Relaxed structures from a DFT study of NH2 adsorbed on Ru(0001) precovered with 6.9 CH3 per nm²

They can include metastable forms and reference structures, such as a clean host or a free molecule. Learned potentials proposed many of the starting structures, and made any amorphous part.

A slab (C7H23NRu64), relaxed in rev-vdW-DF2 with the first 32 atoms held:
95
Lattice="10.8425 0 0 -5.4212 9.3898 0 0 0 22.5" pbc="T T F"
Ru 0 1.565 6
Ru 2.711 1.565 6
Ru 5.421 1.565 6
Ru 8.132 1.565 6
Ru -1.355 3.912 6
Ru 1.355 3.912 6
Ru 4.066 3.912 6
Ru 6.777 3.912 6
Ru -2.711 6.26 6
Ru 0 6.26 6
Ru 2.711 6.26 6
Ru 5.421 6.26 6
Ru -4.066 8.607 6
Ru -1.355 8.607 6
Ru 1.355 8.607 6
Ru 4.066 8.607 6
Ru 1.355 0.783 8.138
Ru 4.066 0.783 8.138
Ru 6.777 0.783 8.138
Ru 9.487 0.783 8.138
Ru 0 3.13 8.138
Ru 2.711 3.13 8.138
Ru 5.421 3.13 8.138
Ru 8.132 3.13 8.138
Ru -1.355 5.477 8.138
Ru 1.355 5.477 8.138
Ru 4.066 5.477 8.138
Ru 6.777 5.477 8.138
Ru -2.711 7.825 8.138
Ru 0 7.825 8.138
Ru 2.711 7.825 8.138
Ru 5.421 7.825 8.138
Ru -2.706 6.252 10.244
Ru 2.715 6.263 10.241
Ru -0.002 1.556 10.267
Ru 2.716 1.562 10.257
Ru 5.429 1.555 10.266
Ru 8.137 1.568 10.251
Ru -1.345 3.901 10.263
Ru 1.341 3.901 10.268
Ru 4.092 3.901 10.269
Ru 6.777 3.903 10.26
Ru 0 6.256 10.259
Ru 5.427 6.257 10.259
Ru -4.07 8.604 10.267
Ru -1.342 8.601 10.268
Ru 1.35 8.6 10.271
Ru 4.081 8.599 10.274
Ru 1.417 0.783 12.341
Ru 4.01 0.779 12.345
Ru 6.809 0.794 12.327
Ru 9.457 0.793 12.333
Ru 8.132 3.094 12.338
Ru 2.714 3.172 12.286
Ru -1.377 5.476 12.326
Ru 1.385 5.499 12.316
Ru 4.04 5.5 12.319
Ru 6.8 5.477 12.32
Ru -2.713 7.753 12.312
Ru 2.711 7.793 12.329
Ru 0.031 3.135 12.371
Ru 5.395 3.133 12.371
Ru 0.001 7.845 12.385
Ru 5.426 7.846 12.386
N 2.711 0.807 14.022
C 8.136 1.59 14.063
C -2.707 6.159 14.054
C 2.714 6.201 14.055
H 7.237 1.092 14.501
H 9.029 1.094 14.513
H 8.131 2.638 14.471
C 0.369 3.187 14.498
C 5.03 3.193 14.493
H -1.818 5.63 14.48
H 7.239 5.633 14.471
H 1.818 5.693 14.487
H 3.606 5.695 14.497
H -2.709 7.174 14.514
H 2.71 7.235 14.476
C 0.033 7.997 14.537
C 5.393 7.993 14.538
H 2.707 1.642 14.618
H -2.709 9.386 14.648
H 1.421 3.381 14.785
H 3.973 3.371 14.77
H 0.077 2.223 14.94
H 5.334 2.234 14.938
H -0.239 3.988 14.949
H 5.618 4.006 14.948
H 0.965 8.45 14.907
H 4.46 8.444 14.906
H -4.618 8.599 14.922
H -0.799 8.604 14.917
H -0.044 6.984 14.963
H 5.47 6.979 14.962

A slab (C7H23NRu64), relaxed in rev-vdW-DF2 with the first 32 atoms held:
95
Lattice="10.8425 0 0 -5.4212 9.3898 0 0 0 22.5" pbc="T T F"
Ru 0 1.565 6
Ru 2.711 1.565 6
Ru 5.421 1.565 6
Ru 8.132 1.565 6
Ru -1.355 3.912 6
Ru 1.355 3.912 6
Ru 4.066 3.912 6
Ru 6.777 3.912 6
Ru -2.711 6.26 6
Ru 0 6.26 6
Ru 2.711 6.26 6
Ru 5.421 6.26 6
Ru -4.066 8.607 6
Ru -1.355 8.607 6
Ru 1.355 8.607 6
Ru 4.066 8.607 6
Ru 1.355 0.783 8.138
Ru 4.066 0.783 8.138
Ru 6.777 0.783 8.138
Ru 9.487 0.783 8.138
Ru 0 3.13 8.138
Ru 2.711 3.13 8.138
Ru 5.421 3.13 8.138
Ru 8.132 3.13 8.138
Ru -1.355 5.477 8.138
Ru 1.355 5.477 8.138
Ru 4.066 5.477 8.138
Ru 6.777 5.477 8.138
Ru -2.711 7.825 8.138
Ru 0 7.825 8.138
Ru 2.711 7.825 8.138
Ru 5.421 7.825 8.138
Ru 2.717 1.552 10.234
Ru 0.02 1.567 10.281
Ru 5.422 1.554 10.266
Ru 8.14 1.559 10.264
Ru -1.341 3.902 10.267
Ru 1.341 3.886 10.268
Ru 4.075 3.908 10.251
Ru 6.777 3.922 10.267
Ru -2.717 6.237 10.267
Ru 0.004 6.256 10.253
Ru 2.714 6.274 10.264
Ru 5.438 6.251 10.271
Ru -4.065 8.62 10.28
Ru -1.349 8.618 10.271
Ru 1.369 8.596 10.257
Ru 4.054 8.595 10.265
Ru 4 0.796 12.341
Ru 6.766 0.805 12.317
Ru 9.515 0.769 12.315
Ru 5.451 3.096 12.328
Ru 8.1 3.104 12.319
Ru 2.716 3.186 12.302
Ru -1.342 5.497 12.316
Ru 1.384 5.451 12.314
Ru 4.043 5.457 12.309
Ru -2.672 7.764 12.304
Ru -0.028 7.808 12.318
Ru 5.414 7.82 12.318
Ru -0.028 3.151 12.405
Ru 6.745 5.477 12.387
Ru 2.668 7.836 12.384
Ru 1.356 0.727 12.528
C 6.736 2.302 14.05
C 2.74 4.679 14.033
C 10.809 0.022 14.065
N 2.86 0.812 14.072
C -1.322 7.031 14.052
H 9.765 0.459 14.256
H 5.269 8.304 14.303
H 1.836 5.198 14.443
H 3.62 5.239 14.443
H 6.719 1.272 14.487
H 5.832 2.818 14.467
H 7.618 2.827 14.491
H 2.757 3.682 14.528
C 6.627 5.548 14.538
H -1.274 6.004 14.488
H -2.258 7.469 14.477
H -0.469 7.608 14.49
C 2.509 7.879 14.534
C -0.163 3.219 14.554
H 2.884 0.01 14.71
H 2.85 1.657 14.651
H 0.534 0.417 14.923
H -1.052 2.692 14.931
H -0.192 4.248 14.942
H 5.75 5.011 14.93
H 6.581 6.58 14.919
H 1.625 7.341 14.907
H 2.467 8.905 14.93
H 0.727 2.725 14.978
H 7.531 5.071 14.95
H 3.402 7.39 14.956

A slab (C7H23NRu64), relaxed in rev-vdW-DF2 with the first 32 atoms held:
95
Lattice="10.8425 0 0 -5.4212 9.3898 0 0 0 22.5" pbc="T T F"
Ru 0 1.565 6
Ru 2.711 1.565 6
Ru 5.421 1.565 6
Ru 8.132 1.565 6
Ru -1.355 3.912 6
Ru 1.355 3.912 6
Ru 4.066 3.912 6
Ru 6.777 3.912 6
Ru -2.711 6.26 6
Ru 0 6.26 6
Ru 2.711 6.26 6
Ru 5.421 6.26 6
Ru -4.066 8.607 6
Ru -1.355 8.607 6
Ru 1.355 8.607 6
Ru 4.066 8.607 6
Ru 1.355 0.783 8.138
Ru 4.066 0.783 8.138
Ru 6.777 0.783 8.138
Ru 9.487 0.783 8.138
Ru 0 3.13 8.138
Ru 2.711 3.13 8.138
Ru 5.421 3.13 8.138
Ru 8.132 3.13 8.138
Ru -1.355 5.477 8.138
Ru 1.355 5.477 8.138
Ru 4.066 5.477 8.138
Ru 6.777 5.477 8.138
Ru -2.711 7.825 8.138
Ru 0 7.825 8.138
Ru 2.711 7.825 8.138
Ru 5.421 7.825 8.138
Ru 6.79 3.903 10.243
Ru -2.707 6.254 10.244
Ru 0.011 1.568 10.269
Ru 2.71 1.573 10.264
Ru 5.432 1.558 10.258
Ru 8.125 1.567 10.251
Ru -1.368 3.898 10.267
Ru 1.363 3.9 10.295
Ru 4.051 3.907 10.265
Ru 0.009 6.246 10.262
Ru 2.702 6.27 10.261
Ru 5.415 6.279 10.28
Ru -4.066 8.618 10.262
Ru -1.361 8.614 10.261
Ru 1.39 8.6 10.294
Ru 4.062 8.59 10.254
Ru 9.414 0.699 12.306
Ru 4.083 0.805 12.324
Ru 6.679 0.806 12.348
Ru -0.052 3.129 12.343
Ru 5.436 3.186 12.304
Ru 6.758 5.447 12.313
Ru -1.371 5.51 12.303
Ru 1.376 5.497 12.335
Ru 4.106 5.461 12.319
Ru -2.679 7.78 12.303
Ru -0.04 7.802 12.281
Ru 5.49 7.832 12.345
Ru 1.334 0.731 12.352
Ru 2.685 3.101 12.393
Ru 8.184 3.115 12.372
Ru 2.681 7.795 12.584
C 5.502 4.707 14.05
C -1.457 6.986 14.072
N 3.351 9.138 14.057
C 5.604 0.769 14.249
H 4.466 0.723 14.333
C -1.604 3.079 14.266
H -0.464 3.138 14.346
H 1.392 5.66 14.273
C 2.004 6.639 14.291
C -4.443 9.282 14.304
H 5.94 8.25 14.423
C 2.616 3.049 14.547
H 5.497 3.683 14.492
H 4.625 5.235 14.49
H 6.412 5.217 14.466
H -1.386 5.942 14.469
H -2.368 7.42 14.542
H -0.594 7.528 14.505
H 8.027 0.168 14.622
H 4.05 8.75 14.698
H 0.32 0.59 14.843
H 5.87 1.669 14.826
H 8.986 2.163 14.816
H -1.942 3.957 14.841
H -3.478 9.212 14.827
H 0.501 9.269 14.816
H 3.433 2.43 14.945
H 1.669 2.629 14.913
H 2.89 6.369 14.887
H 1.372 7.298 14.906
H 2.727 4.062 14.959

A slab (C7H23NRu64), relaxed in rev-vdW-DF2 with the first 32 atoms held:
95
Lattice="10.8425 0 0 -5.4212 9.3898 0 0 0 22.5" pbc="T T F"
Ru 0 1.565 6
Ru 2.711 1.565 6
Ru 5.421 1.565 6
Ru 8.132 1.565 6
Ru -1.355 3.912 6
Ru 1.355 3.912 6
Ru 4.066 3.912 6
Ru 6.777 3.912 6
Ru -2.711 6.26 6
Ru 0 6.26 6
Ru 2.711 6.26 6
Ru 5.421 6.26 6
Ru -4.066 8.607 6
Ru -1.355 8.607 6
Ru 1.355 8.607 6
Ru 4.066 8.607 6
Ru 1.355 0.783 8.138
Ru 4.066 0.783 8.138
Ru 6.777 0.783 8.138
Ru 9.487 0.783 8.138
Ru 0 3.13 8.138
Ru 2.711 3.13 8.138
Ru 5.421 3.13 8.138
Ru 8.132 3.13 8.138
Ru -1.355 5.477 8.138
Ru 1.355 5.477 8.138
Ru 4.066 5.477 8.138
Ru 6.777 5.477 8.138
Ru -2.711 7.825 8.138
Ru 0 7.825 8.138
Ru 2.711 7.825 8.138
Ru 5.421 7.825 8.138
Ru 8.136 1.56 10.239
Ru -2.706 6.251 10.25
Ru 0.007 1.558 10.264
Ru 2.715 1.564 10.267
Ru 5.421 1.557 10.265
Ru -1.339 3.899 10.272
Ru 1.343 3.899 10.264
Ru 4.089 3.897 10.264
Ru 6.771 3.901 10.269
Ru -0.01 6.259 10.255
Ru 2.716 6.268 10.252
Ru 5.436 6.26 10.254
Ru -4.065 8.607 10.264
Ru -1.346 8.604 10.265
Ru 1.342 8.592 10.273
Ru 4.091 8.593 10.275
Ru 6.805 0.785 12.314
Ru 9.462 0.789 12.317
Ru 8.132 3.087 12.324
Ru 2.713 3.203 12.311
Ru -1.377 5.475 12.328
Ru 1.385 5.475 12.296
Ru 4.042 5.47 12.297
Ru 6.799 5.479 12.323
Ru -2.711 7.752 12.319
Ru 2.716 7.848 12.305
Ru 1.417 0.78 12.36
Ru 4.009 0.774 12.361
Ru 0.003 3.126 12.39
Ru 5.423 3.124 12.39
Ru 0.026 7.823 12.373
Ru 5.399 7.82 12.373
N 2.712 0.723 14.05
C 8.136 1.462 14.035
C 2.712 4.856 14.037
C -2.706 6.189 14.065
H 8.123 2.508 14.433
H 1.827 5.404 14.447
H 7.245 0.948 14.472
H 9.034 0.967 14.481
C 0.039 3.225 14.543
C 5.371 3.205 14.543
H 2.696 3.853 14.514
H 3.607 5.382 14.453
H -1.817 5.644 14.474
H 7.242 5.647 14.469
C 0.401 7.883 14.492
C 4.999 7.877 14.486
H -2.706 7.187 14.556
H 2.714 1.546 14.66
H -2.709 9.289 14.657
H 3.927 7.845 14.763
H 1.471 7.852 14.774
H 0.915 2.683 14.932
H 4.448 2.746 14.926
H 5.405 4.247 14.898
H 0.098 4.266 14.893
H -0.024 8.812 14.903
H 5.421 8.805 14.903
H 6.21 2.67 15.001
H -0.849 2.773 15
H -0.088 7.02 14.972
H 5.485 7.012 14.966
